First-principles data

With r2SCAN, we obtain for O4Y2 (space group C2/m) a reflectance at 58.4 nm by TDDFT of 6.1 %, a reflectance at 30.4 nm by TDDFT of 3.62 %, a depth of absorption at 58.4 nm by TDDFT of 8.9 nm and a depth of absorption at 30.4 nm by TDDFT of 11.4 nm.